crystal; space group; method; transverse elastic wave velocity in the polycrystal [km s⁻¹]; elastic Debye temperature θD [K]; observed
orthorhombic Ba2AgMg; Amm2; hybrid DFT (HSE06); 1.312; 125.8; -
rhombohedral Cs2RbMg3H9; R-3m; DFT (PBEsol); 2.548; 334.8; -
monoclinic InGaS2Te; Cc; DFT (PBEsol); 1.770; 191.9; -
monoclinic Ag2SiSe3; P21/c; DFT (r2SCAN); 1.592; 183.3; -
PtAlSn; F-43m; PET-OMAD-S (machine-learned potential); 1.751; 219.1; -
monoclinic K3Lu3Se2S4; C2/m; CAM-B3LYP; 2.380; 263.2; -
cubic ordered HgTe0.75S0.25; P-43m; Stillinger-Weber (force field); 1.405; 149.1; -
Na2LiZr3Rh3Sn3; Imm2; MACE-MPA-0 (machine-learned potential); 2.685; 342.0; -
Na8SeS3; Pm-3m; DFT (PBEsol); 2.894; 333.7; -
cubic Nb; Fd-3m; DFT (r2SCAN); 2.427; 307.1; "Nb (Im-3m): Debye temperature = 265 K (calorimetric, Debye fit near T = 0.3 theta); Nb (bcc, Im-3m): transverse speed of sound = 2100 m/s"
orthorhombic ScWN3; Ama2; DFT (PBEsol); 3.072; 434.2; -
tetragonal ZnInGaSe4; I-4; MACE-MPA-0 (machine-learned potential); 1.991; 220.0; -
Hg2Zn3S4Se; Imm2; DFT (PBEsol); 1.991; 237.2; -
orthorhombic ordered SrSe0.25Te0.75; Cmmm; DFT (PBEsol); 2.185; 221.8; -
monoclinic Li6H5F; C2/m; DFT (PBEsol); 6.241; 1019; -
K2SeS; P63mc; PET-OMAD-S (machine-learned potential); 1.925; 203.1; -
orthorhombic LaScSe3; Pnma; DFT (PBEsol); 2.360; 268.8; -
TaNbW10; P-1; SevenNet-0 (machine-learned potential); 1.359; 181.2; -
monoclinic Cd2HgZnTe4; Pm; Stillinger-Weber (force field); 1.709; 178.6; -
Ag3VS2Se2; Cmm2; DFT (PBEsol); 1.538; 172.7; -
tetragonal SrCaW2O8; I-4; DFT (PBEsol); 2.264; 315.9; -
monoclinic Ag2ZnSiS2Se2; C2; DFT (PBEsol); 1.986; 238.7; -
monoclinic CsGaSe2; C2; DFT (PBEsol); 1.073; 106.8; -
tetragonal B5N4Sb; I-4; DFT (r2SCAN); 6.255; 1024; -
monoclinic Cs3RbPd2Te4; C2; PET-OMat-S (machine-learned potential); 1.225; 120.8; -
cubic ordered SrTe0.75S0.25; Pm-3m; PET-OMat-S+D3(BJ) (machine-learned potential); 2.273; 231.1; -
orthorhombic K4Ca2Cd2BiSb3; Fmm2; PET-MAD-S 1.6 (machine-learned potential); 1.815; 183.0; -
AlScIn2N4; C2/m; DFT (PBEsol); 4.222; 624.4; -
tetragonal Zn4OTe2S; P-42m; SevenNet-0 (machine-learned potential); 1.632; 194.9; -
orthorhombic CsAuHgTe2; Cmme; DFT (PBEsol); 0.770; 78.46; -
monoclinic Zn4SbPN6; Cm; DFT (PBEsol); 3.617; 531.3; -
orthorhombic Ta3VWCr; Imm2; SevenNet-0 (machine-learned potential); 1.442; 193.5; -